| formula | case | functional | remark | charge state stable throughout the band gap of amorphous InGaZnO4 [e] |
|---|---|---|---|---|
| W substituting for Ga near the a-Al2O3/a-InGaZnO4 interface | depth in a-InGaZnO4 = 6.7 Å, relative to interface 1 | TASK | one site in one model; shallow levels aren't counted; includes a wider rearrangement of the stack | 3 |
| oxygen vacancy near the a-SiO2/a-InGaZnO4 interface (model 2) | layer: amorphous InGaZnO4, distance from interface 2: 5.5 Å, bonded atoms: 3 Ga + 1 In | TASK | one site in one model; shallow levels aren't counted; a lower structure may be missing | 2 |
| oxygen vacancy near the a-HfO2/a-InGaZnO4 interface | depth in a-InGaZnO4 = 2.4 Å, relative to interface 1 | r2SCAN | one site in one model; shallow levels aren't counted; includes a wider rearrangement of the stack; a lower structure may be missing | 2 |